{"compound": "Dy3PbC", "space_group": "Pm-3m", "method": "DFT (r2SCAN)", "R(450 nm) [%]": 39, "R(550 nm) [%]": 47, "R(633 nm) [%]": 50, "R(650 nm) [%]": 50}
{"compound": "Ca3Zn8Ga3", "space_group": "Immm", "method": "DFT (r2SCAN)", "Fermi-level density of states [per eV per atom]": 0.34}
{"compound": "Ba2PdGe", "space_group": "Amm2", "method": "DFT (r2SCAN)", "interband imaginary permittivity ε″ at 0.5 eV": 18, "interband imaginary permittivity ε″ at 0.75 eV": 12, "interband imaginary permittivity ε″ at 1 eV": 17, "interband imaginary permittivity ε″ at 1.25 eV": 14, "interband imaginary permittivity ε″ at 1.5 eV": 14, "interband imaginary permittivity ε″ at 2 eV": 12}
{"compound": "Y2PtAg", "space_group": "Fm-3m", "method": "DFT (r2SCAN)", "Fermi-level density of states [per eV per atom]": 0.61}
{"compound": "C16H6O10Ti2", "space_group": "I4122", "method": "r2SCAN+rVV10", "volume per atom [Å^3/atom]": 20.1}
{"compound": "Sr2GaBi4", "space_group": "I4/mmm", "method": "r2SCAN+rVV10", "Fermi-level density of states [per eV per atom]": 0.35}
{"compound": "BaAlBi2", "space_group": "P4/nmm", "method": "r2SCAN+rVV10", "interband imaginary permittivity ε″ at 3 eV": 12, "interband imaginary permittivity ε″ at 5 eV": 7.2}
{"compound": "BaAg2RuF8", "space_group": "P2/m", "method": "r2SCAN shifted to the HSE06 gap", "index of refraction at 32° to the a-axis for a wavelength of 589 nm": 1.73, "RI at 589 nm (along b)": 1.78, "589 nm refractive index for polarization 37° off the c-axis": 1.93}